* underdense amorphous InGaZnO4 of density 5.24 g/cm³, O atom (neighbours Ga at 1.83 Å (which has 4 O), Ga at 1.83 Å (4 O), In at 2.28 Å (6 O)), defect-free, quenched sample 7: LAK ΔSCF on r2SCAN geometries (remark: not checked against measurements; a learned potential made the glass) O 1s core-level binding energy shift relative to the O average in the defect-free film 0.09 eV
* α-cristobalite SiO2(101) slab with single (Q3) silanols at a coverage of 4.9 nm⁻², O atom (in C6H20HfLaN3O2; bonded to Hf and La) of the adsorbed product of the step La-O-H* + Hf(NMe2)4 → La-O-Hf(NMe2)3* + HNMe2 (earlier: LaCp3 binds at O-H and loses Cp as CpH, then H2O replaces the grafted group's Cp with OH, releasing CpH (twice)), coverage 0.61 per nm²: PBEsol ΔSCF on r2SCAN+rVV10 geometries (remark: not checked against measurements; the product may have lower forms) EB(O 1s) − EB(O 1s of O bonded to 2 H in gas-phase H2O) -4.91 eV
* bare RuAl(110) surface, O atom (bonded to H and C, and to Al of the surface; donating an H bond to O) of intact adsorbed acetylacetone (enol), coverage 1.00 per nm²: PBEsol ΔSCF on r2SCAN+rVV10 geometries (remark: not checked against measurements) core-level O 1s binding-energy shift (relative to O bonded to H and C in gaseous Hacac, after adding the adsorbate-free surface's work function) -1.32 eV
* monoclinic-phase (001) HfO2 on top of a-SiO2, O atom (bonded to 1 Si at 1.64 Å and 2 Hf at 2.15 to 2.23 Å; 2.2 Å from the defect's centre; 0.1 Å into the amorphous SiO2 from the interface) at an O vacancy with added 2 H (charge 0; 0.3 Å into the amorphous SiO2 from the interface) in a stack: PBEsol ΔSCF on HSE06 geometries (remark: atoms' shifts narrowly missed their lab check; one small model of the interface; atoms move off their sites; includes this model's interface dipole) O 1s CLS vs. the average BE in the defect-free m-HfO2 interior 0.82 eV, O 1s binding energy shift due to initial-state effects, taking as reference the mean line inside the defect-free monoclinic HfO2 layer 0.14 eV, core-hole screening contribution to the O 1s binding energy shift, referenced to the average over interior sites of defect-free m-HfO2 0.68 eV
* amorphous mixed oxide of indium, gallium and zinc in the atomic proportions 3:2:1, O atom (neighbours Ga at 1.87 Å (which has 3 O), In at 2.06 Å (6 O), In at 2.11 Å (6 O); 3.18 Å from the defect) at an O vacancy holding one H (charge -1; as H on metal; the missing O was bonded to 3 In and 1 Ga; nearest metals Ga at 1.6 Å, In at 1.7 Å, In at 2.3 Å, In at 2.5 Å and Ga at 3.7 Å): HSE06 ΔSCF on r2SCAN geometries (remark: not checked against measurements; a learned potential made the glass; it may ionize in a larger cell; metals trap two of the electrons, and in HSE06 such forms are almost never as stable as charge +1; without the cell's charged background, about 0.2 eV higher per unit of positive charge) O 1s core-level binding energy shift relative to the O average in the defect-free film -0.80 eV
* SiO2/GaN stack with interfaces on the polar GaN faces, O atom (bonded to 3 Si at 1.76 to 1.84 Å; 2.8 Å from the defect's centre; 2.9 Å into the amorphous SiO2 from the interface at the Ga face (0001) of GaN) at an O vacancy (charge +2; 4.4 Å into the amorphous SiO2 from the interface at the Ga face (0001) of GaN) in a stack: HSE06 ΔSCF (remark: atoms' shifts narrowly missed their lab check; one small model of the interface; includes a wider rearrangement of the stack; atoms move off their sites; the defect has rebonded away from its first site) EB(O 1s, with defect) − EB(O 1s, same atom without defect) 2.34 eV
* amorphous ternary oxide containing indium and zinc in a mole ratio of 1 to 2, O atom (of a hydroxyl; neighbours Zn at 1.98 Å (which has 4 O), Zn at 2.12 Å (4 O), In at 2.57 Å (6 O); H at 0.973 Å; 0.97 Å from the defect) at interstitial H (charge -1; as a hydroxyl; nearest metals Zn at 2.5 Å, Zn at 2.5 Å, Zn at 2.7 Å, In at 2.9 Å and Zn at 3.1 Å): r2SCAN ΔSCF (remark: a learned potential made the glass; it may ionize in a larger cell; metals trap two of the electrons, and in HSE06 such forms are almost never as stable as charge +1; includes a lasting rearrangement of the glass; without the cell's charged background, about 0.2 eV higher per unit of positive charge) O 1s core-level binding energy shift relative to the O average in the defect-free film 1.71 eV
* Mo(110)/a-Al2O3/Mo(110) (+6.2 O/nm²), O atom (bonded to 1 Si at 1.64 Å and 2 Al at 1.82 to 1.95 Å; bonded to the added Si; 3.9 Å into the amorphous Al2O3 from the electrode's outer plane) at Si on Al's site (2.9 Å into the amorphous Al2O3 from the electrode's outer plane) in a stack: r2SCAN ΔSCF (remark: atoms' shifts narrowly missed their lab check; one small model of the interface; the stack has a lower, rebuilt form; includes a wider rearrangement of the stack) EB(O 1s, with defect) − EB(O 1s, same atom without defect) 1.84 eV
* α-Al2O3 (R-3c), Mg–F defect pair (MgAl–FO), charge 0, atom: O with 3 Al at 1.81 to 1.94 Å and 1 Mg at 1.93 Å, 1.9 Å from the defect: r2SCAN ΔSCF (remark: such values missed their lab check) O 1s core-level shift relative to the perfect crystal -0.49 eV, initial-state O 1s binding-energy shift with respect to the pristine crystal -0.61 eV, screening contribution to the O 1s binding-energy shift with respect to the pristine crystal 0.12 eV
* amorphous ternary oxide containing indium and zinc in a mole ratio of 1 to 1, hydroxyl's O at interstitial H (charge -1; with two electrons trapped on metals): HSE06 ΔSCF on r2SCAN geometries (remark: a learned potential made the glass; without the cell's charged background, about 0.2 eV higher per unit of positive charge; most sites may ionize in a larger cell; some sites aren't minima in HSE06; most sites include a lasting rearrangement of the glass; most sites are probably less stable than at charge +1) avg. ΔBE(O 1s) (16 sites, vs. mean O BE of the defect-free film) 1.05 eV, Eb(O 1s, lowest of 16 sites) − Eb(O 1s, defect-free film mean) 0.04 eV, shift in O 1s core-electron binding energy (ΔCEBE) from the O average of the film without defects, maximum of 16 sites 1.79 eV, average O 1s binding energy of the 6 sites bonded to 2 In and 1 Zn minus the average for O in the defect-free film 1.00 eV, average O 1s chemical shift for oxygen bonded to 3 In (5 sites, relative to the mean oxygen binding energy in the defect-free film) 1.38 eV
* SiO2/Si(001) structure after nitridation, O atom (bonded to 2 Si at 1.62 to 1.65 Å with an angle of 153°; 3.1 Å from the defect's centre; 0.9 Å into the amorphous SiO2 from the interface) at an N dangling bond (backed by two Si) with S in place of the N (charge 0; 2.1 Å into the amorphous SiO2 from the interface) in a stack: r2SCAN ΔSCF on HSE06 geometries (remark: atoms' shifts narrowly missed their lab check; one small model of the interface) EB(O 1s, with defect) − EB(O 1s, same atom without defect) 0.13 eV
* SiO2 on Si3N4, O atom (bonded to 2 Si at 1.65 to 1.67 Å with an angle of 140°; 2.4 Å from the defect's centre; 2.7 Å into the amorphous SiO2 from the interface) at an O vacancy (charge 0; 4.0 Å into the amorphous SiO2 from the interface) in a stack: HSE06 ΔSCF (remark: atoms' shifts narrowly missed their lab check; one small model of the interface) ΔEB(O 1s) referenced to the average line position inside the a-SiO2 layer without the defect -0.22 eV